monolayer HfOCl2 (NbOI2 type), geometry optimization started from a polar phase by PBEsol (remark: not checked against measurements; it has no polar well) => periodicity along the metal-oxygen chain axis 3.935 Å, lattice parameter along the halide-bridged direction 7.368 Å, out-of-plane distance Δz between the two surface atomic planes 3.47 Å, M–M bond alternation across the halogen bridges, long minus short 0.000 Å
NbOI2-type monolayer of TaOClBr (Cl above, Br below), geometry optimization started from a polar phase by r2SCAN (remark: not checked against measurements; it has no polar well) => periodicity along the metal-oxygen chain axis 3.841 Å, lattice parameter along the halide-bridged direction 6.818 Å, out-of-plane distance Δz between the two surface atomic planes 4.08 Å, M–M bond alternation across the halogen bridges, long minus short 0.952 Å, step in the planar-averaged electrostatic potential, upper vacuum minus lower -0.437 V
monolayer ZrOI2 (NbOI2 type), geometry optimization started from a polar phase by LDA (remark: not checked against measurements; it has no polar well) => periodicity along the metal-oxygen chain axis 3.951 Å, lattice parameter along the halide-bridged direction 8.076 Å, out-of-plane distance Δz between the two surface atomic planes 4.15 Å, M–M bond alternation across the halogen bridges, long minus short 0.001 Å